DFT results

| Crystal | Space group | System | Theory | Remark | Result |
|---|---|---|---|---|---|
| InAlP2 | P-4m2 | Pt on Al's site | HSE | - | zero-phonon transition energy for electron capture by the q = 0 defect 1.38 eV; Franck-Condon shift d_FC for capture of an electron by a center of charge 0 0.21 eV; ⟨ħω⟩ (e⁻ capture, initial q = 0) 32 meV; lower-bound estimate of the Huang–Rhys parameter S for electron trapping in charge state 0 6.5; classical electron capture barrier ΔE_b (initial charge 0) 1.60 eV; PL band maximum ħω_max for radiative capture of a CBM electron in charge state 0 1.16 eV |
| MgSe4Zn3 | P-43m, no. 215 | Ti replacing Zn, alloy with an ordered atomic arrangement | HSE | this method missed its lab check on levels | ZPL energy for hole capture by the 0 charge state 1.59 eV; E_rel (h⁺ capture at q = 0) 0.35 eV; mean phonon energy ħω for hole capture at q = 0 27 meV; lower bound on the electron–phonon coupling strength (Huang–Rhys S) for hole capture at defect charge 0 13.2; classical energy barrier for hole capture by multiphonon emission at charge 0 1.10 eV; photoluminescence peak energy for radiative recombination of a valence-band hole with the defect in charge state 0 1.24 eV |
| AlGa3P4 | P-43m, no. 215 | Mg at an interstitial site, alloy with an ordered atomic arrangement | r2SCAN with HSE06 band edges | a lower state may be missing | ZPL energy for hole capture by the 0 charge state 1.33 eV; E_rel (h⁺ capture at q = 0) 0.79 eV; PL band width W(300 K) for hole capture by the 0 state 0.48 eV |
| 3R-molybdenum disulfide | R3m, no. 160 | Ir replacing Mo | r2SCAN+rVV10 with HSE06 band edges | - | ZPL energy for hole capture by the -1 charge state 0.83 eV; E_rel (h⁺ capture at q = -1) 0.17 eV; mean phonon energy ħω for hole capture at q = -1 18 meV; classical energy barrier for hole capture by multiphonon emission at charge -1 0.63 eV; PL band width W(300 K) for hole capture by the -1 state 0.23 eV |